DFT results

crystal & space group & functional & energy relative to the I$\bar{4}$2d phase [meV atom⁻¹] \\
\hline
AgGaS$_2$ & R3m & SevenNet-0+D3(BJ) (machine-learned potential) & 112.4 \\